crystal; symmetry; system; method; result
Sn1 Ta6 Te1; Cmcm; -; r2SCAN meta-GGA; "density 13.02 g/cm³; energy above competing phases 143 meV/atom; cohesive energy 6.68 eV/atom; states at Fermi level 0.79 per eV per atom"
N2 Sr1 Ti1; P4/nmm; -; r2SCAN meta-GGA; "density 4.68 g/cm³; energy above competing phases -134 meV/atom; cohesive energy 5.62 eV/atom"
antiperovskite Ca₃AuN; -; -; r²SCAN+rVV10; "density 5.02 g/cm³; energy above competing phases 31 meV/atom; cohesive energy 3.90 eV/atom; states at Fermi level 0.48 per eV per atom"
Ge1 Li1 Si7 Y7; Pmmn; no spin; r2SCAN meta-GGA; "density 4.34 g/cm³; cohesive energy 5.01 eV/atom; states at Fermi level 0.465 per eV per atom"
Cd1 Ge2 Li4 Se6 Te1; C2; -; r2SCAN meta-GGA; "density 4.19 g/cm³; energy above competing phases 8 meV/atom; cohesive energy 3.19 eV/atom"
Ac3 Al1 N1; Pm-3m; -; r2SCAN meta-GGA; "density 7.96 g/cm³; energy above competing phases -6 meV/atom; cohesive energy 4.48 eV/atom; states at Fermi level 0.41 per eV per atom"
Ca3VO4; I4/mmm; -; r²SCAN+U; "density 3.83 g/cm³; energy above competing phases 52 meV/atom"
NaCa3Zr4N8; R-3m; -; r2SCAN meta-GGA; "density 4.86 g/cm³; energy above competing phases 71 meV/atom; cohesive energy 5.84 eV/atom; states at Fermi level 0.26 per eV per atom"
HgCd4ZnTe2Se4; Cm; -; r²SCAN+rVV10; "density 6.08 g/cm³; energy above competing phases 29 meV/atom; cohesive energy 2.55 eV/atom"
Ni2IrGa3; P-3m1; -; r2SCAN meta-GGA; "density 11.30 g/cm³; energy above competing phases 85 meV/atom; cohesive energy 4.49 eV/atom; states at Fermi level 0.63 per eV per atom"
Co1 Ga2 Ge1 Ni1; P3m1; -; DFT (PBEsol); "density 8.15 g/cm³; energy above competing phases 12 meV/atom; states at Fermi level 0.31 per eV per atom"
BaThP2; R-3m; -; r2SCAN meta-GGA; "density 5.96 g/cm³; cohesive energy 5.28 eV/atom"